With LDA, we obtain for B<sub>3</sub>AlNAsP<sub>2</sub> (space group No. 6) (remark: doubtful: it includes the strain energy of another functional's geometry) a mixing enthalpy with respect to Amm2 B<sub>3</sub>AlNP<sub>3</sub> and Amm2 B<sub>3</sub>AlNAs<sub>3</sub> of 21.11 meV/atom.